DFT results

Compound & Symmetry & Functional & Remark & Mixing enthalpy with respect to Fm-3m Ba$_{2}$NiSbO$_{6}$ and Fm-3m Sr$_{2}$NiSbO$_{6}$ [meV/atom] \\
\hline
cubic BaSrNiSbO$_{6}$ & F-43m, no. 216 & optB88-vdW & doubtful: the cell and its end members may not have kept one structure & 8.247 \\